At the rev-vdW-DF2//r²SCAN+rVV10 level, the reaction Al* + 3 F* + 2 HCOOH(g) → AlF(HCOO)2(g) + 2 HF(g) at the added Al atom (originally bonded to 5 F) on α-AlF3(01-12) with one extra AlF3 formula unit (A = 1.92 nm² per surface cell) (remark: r2SCAN+rVV10 missed its lab check on which materials etch) shows an overall reaction energy per atom removed of 2.77 eV.

According to r²SCAN+rVV10, the etch reaction ZrF4(s) + 3 Hacac(g) → ZrF(acac)3(g) + 3 HF(g) of bulk ZrF4 (C2/c) has an overall reaction energy per atom removed of 2.39 eV.

According to RPBE//r²SCAN+rVV10, the reaction Al* + 3 F* + 2 THF(g) → Al vacancy + AlF3(THF)2(g) at a top Al atom (originally bonded to 3 O and 3 F) on fluorinated α-Al2O3(0001), with 15.3 F per nm² (1.37 nm² cell) (remark: not checked against measurements) has an overall reaction energy per atom removed of 1.04 eV.